Task: estimate the r2SCAN result for ScMgPd$_{2}$ (Fm$\bar{3}$m).
Answer: E$_{form}$ -0.83 eV atom⁻¹

Task: estimate the r2SCAN result for MgNi$_{2}$O$_{3}$ (Fm$\bar{3}$m).
Answer: atomic volume 9.1 A^3/atom